DFT results

an interstitial N2 molecule in amorphous Ga-Zn oxide (Ga:Zn = 1:1), mean over sites beside voids, Fermi level at the conduction band minimum, against N2 gas by DFT-r2SCAN (remark: a learned potential made the glass; not checked against measurements; without dispersion) → energy required to form the defect in charge state 0 0.83 eV
amorphous mixed oxide of indium, gallium and zinc in the atomic proportions 1:2:1, O atom (bonded to 1 Ga and 2 Zn; 2.69 Å from the defect) at an O vacancy holding two H (charge 0; as two H on metals; the missing O was bonded to 1 In, 1 Ga and 1 Zn; nearest metals Zn at 1.8 Å, Ga at 2.1 Å, In at 2.6 Å, Ga at 3.1 Å and Ga at 3.2 Å) by HSE06 on r²SCAN geometries (remark: such values missed their lab check; a learned potential made the glass) → ¹⁷O quadrupole coupling constant (C_Q) 5.96 MHz
(110)Si/SiO2 structure, interstitial H (charge +1; 1.3 Å into the Si from the interface; nearest its centre are H at 0.0 Å, Si at 1.6 Å and Si at 1.6 Å) in a stack by PBEsol on HSE06 geometries (remark: atoms' shifts narrowly missed their lab check; one small model of the interface) → initial-state shift in the 2p binding energy of one silicon atom caused by the defect centered 3.3 Å away 0.55 eV, defect-induced Si 2p XPS binding energy shift in the initial-state approximation, averaged over 2 atoms located 3.4 Å from the center of the defect 0.41 eV, initial-state shift in the 1s binding energy of one oxygen atom caused by the defect centered 3.5 Å away 0.47 eV, initial-state shift in the 2p binding energy of one silicon atom caused by the defect centered 3.6 Å away 0.55 eV, initial-state shift in the 1s binding energy of one oxygen atom caused by the defect centered 3.7 Å away 0.55 eV, initial-state shift in the 2p binding energy of one silicon atom caused by the defect centered 3.7 Å away 0.37 eV
TiB2 (P6/mmm), dissolved Cd, rich limits set by the pure elements or spontaneous vacancies, ignoring other compounds by RPBE on r²SCAN geometries (remark: not checked against measurements; may not be converged with the cell's size; this route is in doubt) → equilibrium interstitial diffusion activation energy Q in the Ti-rich limit, measured from its lowest-energy site 8.71 eV, equilibrium interstitial diffusion activation energy Q in the B-rich limit, measured from its lowest-energy site 11.81 eV